Computed values

amorphous Zn75Sn16Ge9 oxide was studied in r2SCAN+rVV10 (remark: a learned potential made the glass; this method failed its lab check; its conductivities tend to be low), where its Allen–Feldman thermal conductivity κ<sub>AF</sub> at T = 100 K equals 0.463 W m-1 K-1, its Allen–Feldman thermal conductivity κ<sub>AF</sub> at T = 150 K equals 0.591 W m-1 K-1, its Allen–Feldman thermal conductivity κ<sub>AF</sub> at T = 200 K equals 0.675 W m-1 K-1, its Allen–Feldman thermal conductivity κ<sub>AF</sub> at T = 250 K equals 0.732 W m-1 K-1, its Allen–Feldman thermal conductivity κ<sub>AF</sub> at T = 400 K equals 0.816 W m-1 K-1 and its Allen–Feldman thermal conductivity κ<sub>AF</sub> at T = 500 K equals 0.841 W m-1 K-1.
Within r2SCAN+rVV10, amorphous Hf54Al23Sr23 oxide (remark: a learned potential made the glass) is found to have a k<sub>min</sub>(300 K) in the Cahill-Pohl model of 0.87 W m-1 K-1, a Cahill minimum lattice thermal conductivity κ<sub>min</sub> at high temperature of 0.96 W m-1 K-1, a speed of sound (longitudinal) of 4.70 km/s and a transverse sound speed c<sub>T</sub> of 2.50 km/s.
a-Sn<sub>15</sub>As<sub>22</sub>Sb<sub>27</sub>Te<sub>36</sub> (at.%) was studied in r2SCAN+rVV10 (remark: a learned potential made the glass), where its density d equals 5.91 g/cm^3.
Within r2SCAN+rVV10, a-(TiO<sub>2</sub>)<sub>0.71</sub>(Ta<sub>2</sub>O<sub>5</sub>)<sub>0.29</sub> (remark: a learned potential made the glass) is found to have a Born effective charge averaged over O atoms of -2.59 e, a Born effective charge averaged over Ta atoms of 6.42 e and a Born effective charge averaged over Ti atoms of 5.21 e.
a-Hf<sub>0.56</sub>Si<sub>0.38</sub>Al<sub>0.06</sub>O<sub>0.924</sub>N<sub>0.697</sub> was studied in r2SCAN+rVV10 (remark: a learned potential made the glass), where its volumetric mass density equals 7.069 g/cm^3, its elastic modulus equals 159.895 GPa, its average cation coordination equals 5.129, its bond length averaged over all bonds equals 1.991 Å and its energy of formation from the elements equals -2.507 eV atom⁻¹.
Within r2SCAN+rVV10, a-(Bi<sub>2</sub>O<sub>3</sub>)<sub>0.408</sub>(PbO)<sub>0.592</sub> (remark: a learned potential made the glass) is found to have a k<sub>min</sub>(300 K) in the Cahill-Pohl model of 0.34 W m-1 K-1, a Cahill minimum lattice thermal conductivity κ<sub>min</sub> at high temperature of 0.35 W m-1 K-1, a speed of sound (longitudinal) of 2.16 km/s and a transverse sound speed c<sub>T</sub> of 1.19 km/s.
Within r2SCAN+rVV10, amorphous In79Sn13Ga8 oxide (remark: a learned potential made the glass; this method failed its lab check; its conductivities tend to be low) is found to have an Allen–Feldman thermal conductivity κ<sub>AF</sub> at T = 100 K of 0.449 W m-1 K-1, an Allen–Feldman thermal conductivity κ<sub>AF</sub> at T = 150 K of 0.591 W m-1 K-1, an Allen–Feldman thermal conductivity κ<sub>AF</sub> at T = 200 K of 0.689 W m-1 K-1, an Allen–Feldman thermal conductivity κ<sub>AF</sub> at T = 250 K of 0.756 W m-1 K-1, an Allen–Feldman thermal conductivity κ<sub>AF</sub> at T = 400 K of 0.856 W m-1 K-1 and an Allen–Feldman thermal conductivity κ<sub>AF</sub> at T = 500 K of 0.886 W m-1 K-1.
a-(HfO<sub>2</sub>)<sub>0.839</sub>(La<sub>2</sub>O<sub>3</sub>)<sub>0.075</sub>(SiO<sub>2</sub>)<sub>0.086</sub> was studied in r2SCAN+rVV10 (remark: a learned potential made the glass), where its k<sub>min</sub>(300 K) in the Cahill-Pohl model equals 0.84 W m-1 K-1, its Cahill minimum lattice thermal conductivity κ<sub>min</sub> at high temperature equals 0.92 W m-1 K-1, its speed of sound (longitudinal) equals 4.48 km/s and its transverse sound speed c<sub>T</sub> equals 2.33 km/s.